Calculated properties

We ran HSE06 on r²SCAN geometries on a Zn atom (neighbours O at 1.91, 1.98, 1.99 and 2.32 Å; nearest metal Ga at 2.91 Å; 4.74 Å from the defect) at an O vacancy holding one H (charge 0; as H on metal; the missing O was bonded to 2 In, 1 Ga and 1 Zn; nearest metals In at 2.0 Å, In at 2.0 Å, In at 2.6 Å, In at 3.3 Å and Ga at 3.5 Å) in a-In–Ga–Zn–O with cation ratio In:Ga:Zn = 5:1:3 (remark: a learned potential made the glass; the structure isn't a minimum in HSE06; it may ionize in a larger cell; this form is never the stable one in HSE06) and found that its s-orbital spin population in the atom's PAW sphere is 0.008 electrons, its α minus β p-electron population in the atom's PAW sphere is 0.004 electrons and its d-orbital spin population in the atom's PAW sphere is 0.000 electrons.

When a random distribution of nitrogen vacancies in ZrN (zirconium mononitride) [Fm-3m] (concentration 12% on the nitrogen sublattice, 5.8 per 100 sites overall) is calculated with PBEsol, the g(E_F), electronic density of states per atom at the Fermi level is 0.35 states/(eV atom).

When Si on B's site in TiB2 [P6/mmm] (rich limits set by the pure elements or spontaneous vacancies, ignoring other compounds) is calculated with RPBE on r²SCAN geometries (remark: not checked against measurements; may not be converged with the cell's size), the Si impurity formation energy in the Ti-rich limit, referenced to bulk Si is 1.46 eV and the Si impurity formation energy in the B-rich limit, referenced to bulk Si is 3.02 eV.

We ran ωB97M-V//ωB97X-D3(BJ) on fragmentation of the vapor-phase THF complex BBr3(C4H8O) on electron capture into a BBr3⁻ ion and a THF molecule (thf: tetrahydrofuran) (remark: not checked against measurements) and found that its E_th (thermochemical, 0 K) is 0.09 eV.

We ran rev-vdW-DF2 on an ordered monolayer of the thiol C4H10S (R-SH → RS* + H*, R = butyl, H* on a surface anion) on HfO2(-111) (monoclinic, clean surface) (2-molecule cell, 4.58 molecules/nm²) (remark: this kind of calculation missed its lab check; such tilts were far too large; protons moved, so the layer isn't quite the equation's product) and found that its average angle between the molecular tails and the surface normal is 31 degrees.

When an isolated Ar⁰–K⁰ atom pair (lowest state found, E(AB) − E(A) − E(B)) is calculated with scalar-relativistic r²SCAN (remark: not checked against measurements), the interaction potential at an internuclear distance of 1.6 Å is 14.63 eV, the interaction potential at an internuclear distance of 1.8 Å is 7.607 eV, the interaction potential at an internuclear distance of 2 Å is 3.834 eV, the interaction potential at an internuclear distance of 2.2 Å is 1.893 eV, the interaction potential at an internuclear distance of 2.4 Å is 0.928 eV and the interaction potential at an internuclear distance of 2.6 Å is 0.459 eV.

When AlH3Cl(a) → AlH3(a) + Cl(a) on the Al-terminated (001) face of θ-CuAl2 is calculated with optB88-vdW//rev-vdW-DF2 (remark: this method puts whole depositions too far uphill), the ΔE_rxn (species adsorbed separately) is 0.07 eV.

When the reaction SiMe2(NMe2)2 → SiMe2(NMe2)* + NMe2* (SiMe2(NMe2)2 = bis(dimethylamino)dimethylsilane) on disordered RuO2 layer on Ru(0001), with 3.8 OH per nm² (a model of ruthenium's native oxide) (1.57 nm² cell) is calculated with RPBE//r²SCAN+rVV10 (remark: r2SCAN+rVV10 missed its lab check on barriers; includes a change of the surface's moments; includes a rearrangement of the surface; its electronic state is in doubt; one patch of a glass that a learned potential made), the energy barrier with respect to the adsorbed state is 1.79 eV.

When gaseous CoCl(CO)3 (name: tricarbonylchlorocobalt) is calculated with B2GP-PLYP-D3(BJ)//ωB97X-D3(BJ) (remark: not checked against measurements; a ground state's spin is unsure), the vertical ionization energy is 9.49 eV and the adiabatic ionization potential is 8.97 eV.

When the gas-phase dissociative ionization e⁻ + SeH(NEtMe) → Se(NEtMe) + H⁺ + 2 e⁻ is calculated with r²SCAN-D4//ωB97X-D3(BJ) (remark: not checked against measurements), the E_th (thermochemical, 0 K) is 16.22 eV.

When Be on Cu's site in Cu [Fm-3m] is calculated with r2SCAN (remark: the same calculation in PBEsol missed its lab check), the defect relaxation volume is -2.8 Å³, the biaxial strain coefficient of the formation energy, (111) plane, tensile strain positive is 36 meV/% and the slope of defect formation energy vs. axial tensile strain, uniaxial stress in the [100] direction is 5 meV/%.

We ran r2SCAN on Au_i in alpha-aluminum oxide [R-3c] (net spin moment: 0 μB for charge +3, 1 μB for charge +2, metastable defect configuration for charge +2) (remark: the same atoms are lower as another defect; such energies were too low in their lab check) and found that its vertical PL energy, conduction band electron captured by the defect at q = +3 is 4.64 eV, its vertical absorption energy for exciting an electron from the defect at charge +2 to the conduction band is 6.78 eV, its vertical optical emission energy, defect to valence band, charge +2 before capture is 0.37 eV and its vertical photoionization energy for hole emission from charge state +3 is 2.51 eV.

We ran r2SCAN on Ge_Ba in tetragonal perovskite BTO (remark: the perfect host is probably unstable at 0 K) and found that its unpaired-electron count n_unp at a net charge of +2 is 0.0, its unpaired-electron count n_unp at a net charge of +1 is 1, its unpaired-electron count n_unp at a net charge of 0 is 0.0 and its Ge site-projected magnetic moment inside the PAW augmentation sphere, defect charge +1 is 0.36 μ_B.

We ran LC-ωPBE-D3(BJ)/SMD//B3LYP-D4 on the aqueous cleavage of the Ga-O bond of Ga(OH)2(H2O)-OZn(OH)(H2O)2 (a cluster model of an oxide of In, Ga, Zn or Sn, such as IGZO or ITO) by water (extra explicit H2O: 3, medium: pure water, reaction: hydrolysis) (remark: this method missed its lab check; the metal has fewer neighbors than in many solids, so may react far more easily than its film; the metal may hold too few waters; ωB97M-V's barriers on metals are below measured ones; forms with a further bridge, which can be much lower, were left out) and found that its overall free-energy barrier ΔG‡ (25 °C, largest climb from the reactants or any earlier minimum) is 47.4 kJ mol⁻¹ and its log10(k_Eyring/s⁻¹) per bond at 25 °C in pure water is 4.5.

We ran rev-vdW-DF2 on S-doped stepped Ru(10-15) (one dopant atom on the Ru site 0.8 Å below the surface) (S does not stay on-site when relaxed) (remark: metastable, as the impurity lies lower away from the site) and found that its vertical position of S above the clean surface's outermost atoms is 0.32 Å, its S offset from the lattice site is 1.46 Å, its S–Ru NN distance is 2.29 Å, its Bader charge on S is -0.45 e and its largest shift in a host atom's position is 0.28 Å.

When a surface O atom (bonded to 3 Zn, and to Si of the adsorbate; 1.5 Å below the adsorbate-free surface's top heavy atom) beside intact adsorbed SiH2I2 on bare a-InGaZnO4 (θ = 0.86 nm⁻²) is calculated with r²SCAN ΔSCF on r²SCAN+rVV10 geometries (remark: its lab check passed, but had no case like this; one small patch, and a learned potential made the glass; at best metastable, as a reacted form is lower), the O 1s core-level binding energy (CLBE, from the surface's pre-adsorption vacuum level, aligned to one measured peak) is 537.64 eV, the ΔE_B(O 1s) relative to the substrate line is 1.60 eV, the initial-state contribution to the substrate-referenced oxygen 1s binding-energy shift is 1.38 eV and the final-state contribution to the O 1s core-level shift relative to the substrate peak is 0.22 eV.